We ran DFT-r2SCAN on anatase-type zirconium(IV) oxide (remark: doubtful: it includes the strain energy of another functional's geometry) and found that its energy relative to the fluorite structure is -8.34 meV/atom.
We ran SCAN on o-hafnium(IV) oxide (Pca2_1) and found that its energy relative to the fluorite structure is -69.19 meV/atom.